Simulation summary

| Crystal | Space group | Method | Density [g/cm³] | Cohesive energy [eV/atom] | expt. |
|---|---|---|---|---|---|
| MnWO4 | F-43m | PBE | 3.03 | 6.10 | MnWO4 (huebnerite, P2/c): density 7.25 g/cm³ |